gaseous ZrCl4(SMe2) (name: tetrachloro(dimethyl sulfide)zirconium) was studied in G0W0@ωB97X-D3(BJ)//ωB97X-D3(BJ) (remark: not checked against measurements), where its binding energy of the occupied level numbered 1 from the HOMO, degenerate sets counted once equals 10.3 eV, its binding energy of the occupied level numbered 2 from the HOMO, degenerate sets counted once equals 11.2 eV, its binding energy of the occupied level numbered 3 from the HOMO, degenerate sets counted once equals 11.6 eV, its binding energy of the occupied level numbered 4 from the HOMO, degenerate sets counted once equals 12.1 eV, its binding energy of the occupied level numbered 5 from the HOMO, degenerate sets counted once equals 12.5 eV and its binding energy of the occupied level numbered 6 from the HOMO, degenerate sets counted once equals 13.0 eV.